Q: What does DFT-r2SCAN give for an As dangling bond (backed by two Ga and one As) with added F near the interface of Al2O3 on As-terminated GaAs(001) (1.2 Å into the GaAs from interface 2, the lower As-terminated (001) face of GaAs against Al2O3) (remark: one site in one model; a metastable level in HSE06; a lower structure may be missing; the passivant doesn't stay bonded at the defect; the defect moves or rebonds away from this site; the same calculation in HSE06 missed its lab check)?
A: The Et − Ev (0/-1), GaAs is 0.38 eV.

Q: What does HISS give for an As dangling bond (backed by three Ga) with added OH near the interface of HfO2 on GaAs(110) (1.1 Å deep in GaAs from interface 2, the bottom (110) face of GaAs in contact with HfO2) (remark: one site in one model; a lower structure may be missing; the passivant doesn't stay bonded at the defect; the defect moves or rebonds away from this site; its depth differs with its charge; the same calculation in HSE06 missed its lab check)?
A: The Et − Ev (-1/-2), GaAs is 0.49 eV.